Simulation summary

When Ni₅Pt₄ [I4/mmm, #139] is calculated with DFT (r2SCAN) (remark: metallic, and in good metals electrons carry most of the heat), the B/G is 2.76, the longitudinal sound velocity is 4.62 km/s, the shear sound velocity is 2.28 km/s, the average elastic wave velocity vm is 2.56 km/s, the θD is 325 K and the κ_min is 0.93 W/(m·K). When Sr₂La₃NpN₆ [C2/m, #12] is calculated with DFT (r2SCAN), the net magnetic moment μ is 0.0 Bohr magnetons per atom.